{"formula": "tetragonal La₁₆VCu₁₅Sb₃₂", "sg": "No. 121", "xc": "r²SCAN+rVV10", "net magnetic moment [μB per atom]": 0.00}
{"formula": "RuB2", "sg": "Pmmn", "xc": "PBEsol", "net magnetic moment [μB per atom]": 0.00}